Simulation summary

[r2SCAN+rVV10] amorphous Al2O3 surface with an OH density of 7.2 nm⁻², reaction pyrrole → NC4H4* + H* (by N-H scission), slab cell with a surface area of 1.11 nm² (remark: this method missed its lab check on barriers; includes a surface proton's move; one patch of a glass that a learned potential made; the slab has a lower form): activation energy from the adsorbed state = 1.27 eV